At the r2SCAN+rVV10 level, a neutral O atom on As's site in clean GaAs(001)-β2(2×4) (A = 2.55 nm² per surface cell) (remark: includes a rearrangement of the surface; the dopant has lost some of that site's bonds) shows a mean length of the O atom's bonds to the host (in the third atomic layer (a fourfold site)) of 1.97 Å, a mean length of the O atom's bonds to the host (in the third atomic layer (a threefold site next to one anion)) of 1.81 Å and an average oxygen–host bond distance in the fifth atomic layer of 1.97 Å.